Computed values

We ran r2SCAN+rVV10 on La3Ge3Br2 (C2/m) and found that its charge-current spin polarization Pj (majority spin positive) is 0.0 %, its vF (rms) is 3.54 10⁵ m/s, its ħω_p (minimum over directions) is 0.73 eV, its resistivity–mean free path product is 55.4 10⁻¹⁶ Ω m², its resistivity × electron MFP, best axis is 25.1 10⁻¹⁶ Ω m² and its resistivity scaling figure of merit ρ0 × λ (worst axis) is 255.4 10⁻¹⁶ Ω m².